Crystal, Space group, Case, Method, Remark, ²⁹Si a_iso [MHz], ²⁹Si dipolar hyperfine coupling T (A∥ = a_iso + 2T) [MHz]
diamond cubic Si, Fd-3m, "Ga on Si's site next to interstitial Ni, charge 0, spin 1/2, about Cs symmetry, nucleus: Si with 4 Si at 2.34 to 2.36 Å, 4.47 Å from the atom with the most spin, mean of 2 alike", PBEsol on HSE06 geometries, the isotropic part lacks core polarization, -3.09, -2.46
3C-SiC, F-43m, "Mo_Si center, 3C polytype, charge 0, spin 1, about Td symmetry, nucleus: Si with 4 C at 1.89 Å, 4.36 Å from the atom with the most spin, mean of 6 alike", PBEsol on HSE06 geometries, the isotropic part lacks core polarization, -1.19, -0.17